We ran r2SCAN ΔSCF on r2SCAN+rVV10 geometries on an O atom (in C4FeO4; bonded to C, and to Hf of the surface; one of 2 alike) of the adsorbed product of the step Fe(CO)5 → Fe(CO)4* + CO on hydroxylated monoclinic HfO2(-111), with 2.3 terminal OH and 2.3 bridging OH per nm² (coverage 0.76 per nm²) (remark: its lab check passed, but had no case like this; the product may have lower forms; less sure, as electrons probably drifted into a level that the hole pulls down) and found that its EB(O 1s) (adsorbate-free surface E_vac = 0, calibrated to one experimental line) is 538.61 eV, its XPS chemical shift of O 1s from the substrate component is 3.40 eV and its final-state component of the O 1s CLS (referenced to the substrate line) is 0.65 eV.
When a surface O atom (bonded to H and Si, and to S of the adsorbate; donating an H bond to O; 0.2 Å below the adsorbate-free surface's top heavy atom) beside adsorbed atomic S on α-quartz SiO2(0001) with 9.7 geminal silanols per nm² (coverage 0.70 per nm²) is calculated with PBEsol ΔSCF on r2SCAN+rVV10 geometries (remark: its lab check passed, but had no case like this; at best metastable, as a reacted form is lower), the EB(O 1s) (adsorbate-free surface E_vac = 0, calibrated to one experimental line) is 539.48 eV and the XPS chemical shift of O 1s from the substrate component is 1.50 eV.
When a surface O atom (bonded to 2 Zn, and to Ga of the adsorbate; 0.2 Å above the adsorbate-free surface's top heavy atom) beside the adsorbed product of the step O-GaMe2* + H2O → O-GaMe(OH)* + CH4 (earlier: GaMe3 binds at O-H and loses Me as CH4) on hydroxylated wurtzite ZnO(0001), with 5.6 bridging OH per nm² (coverage 0.92 per nm²) is calculated with HSE06 ΔSCF on r2SCAN+rVV10 geometries (remark: its lab check passed, but had no case like this; the slab has an unscreened polarization field; the slab's own field lowers the top's lines by roughly 0.2 eV against the substrate's; the product may have lower forms), the EB(O 1s) (adsorbate-free surface E_vac = 0, calibrated to one experimental line) is 532.45 eV and the XPS chemical shift of O 1s from the substrate component is -0.66 eV.
We ran HSE06 ΔSCF on r2SCAN+rVV10 geometries on an O atom (bonded to C, and to Zr of the surface; O-C 1.19 Å, O-surface Zr 2.37 Å) of intact adsorbed CoCp(CO)2 on clean monoclinic ZrO2(-111) surface (surface coverage 0.75 nm⁻²) (remark: its lab check passed, but had no case like this; less sure, as electrons probably drifted into a level that the hole pulls down) and found that its EB(O 1s) (adsorbate-free surface E_vac = 0, calibrated to one experimental line) is 538.01 eV and its XPS chemical shift of O 1s from the substrate component is 2.83 eV.
When a surface O atom (bonded to H and 2 Al, and to Al of the adsorbate; 0.1 Å above the adsorbate-free surface's top heavy atom) beside the adsorbed product of the step O-H* + O-AlMe2* → (O)2AlMe* + CH4 (earlier: AlMe3 monomer binds at O-H and loses Me as CH4) on hydroxylated α-Al2O3 (0001) facet with bridge-bonded OH at a surface concentration of 15.3/nm² (surface coverage 0.73 nm⁻²) is calculated with r2SCAN ΔSCF on r2SCAN+rVV10 geometries (remark: its lab check passed, but had no case like this; the product may have lower forms), the EB(O 1s) (adsorbate-free surface E_vac = 0, calibrated to one experimental line) is 537.23 eV, the XPS chemical shift of O 1s from the substrate component is 2.99 eV, the initial-state term of ΔEB(O 1s) relative to the substrate line is 2.20 eV and the final-state component of the O 1s CLS (referenced to the substrate line) is 0.79 eV.
We ran r2SCAN ΔSCF on r2SCAN+rVV10 geometries on a surface O atom (bonded to Ti; accepting an H bond from N, accepting 2 H bonds from O; 0.2 Å below the adsorbate-free surface's top heavy atom) beside reacted trimethyl(pyrrolidino)silane (turned into C7H18NSi (with H from the slab, with no bond to the surface)) on hydroxylated anatase TiO2(001) surface (4.7 terminal OH/nm²) (surface coverage 0.78 nm⁻²) (remark: its lab check passed, but had no case like this; the real surface's full reconstruction is left out; other products may be lower) and found that its EB(O 1s) (adsorbate-free surface E_vac = 0, calibrated to one experimental line) is 535.32 eV, its XPS chemical shift of O 1s from the substrate component is -0.33 eV, its initial-state term of ΔEB(O 1s) relative to the substrate line is -0.61 eV and its final-state component of the O 1s CLS (referenced to the substrate line) is 0.28 eV.